First-principles data

According to PET-OMAD-S (machine-learned potential), Zr3GeP (Cm) (Cm site ordering, fraction of unlike pairs = 50%) has a G_Hill of 40.33 GPa, a Young's modulus E in the Hill approximation of 109.0 GPa, a highest phonon frequency at q = 0 for the cell used in the calculation of 469.4 1/cm, a relative energy vs. Cmcm ordering of 108.1 meV per atom, a Poisson's ratio (Hill) of 0.351 and a longitudinal sound velocity v_l (polycrystalline) of 5.258 km s⁻¹. At the SevenNet-0 (machine-learned potential) level, Ni2Pt5Co2Mn (P2/m) shows a G_Hill of 60.85 GPa, a Young's modulus E in the Hill approximation of 164.4 GPa, a Poisson's ratio (Hill) of 0.351, a longitudinal sound velocity v_l (polycrystalline) of 4.141 km s⁻¹, a shear sound speed (polycrystalline) of 1.983 km s⁻¹ and a Debye temperature derived from elastic moduli of 278.3 K.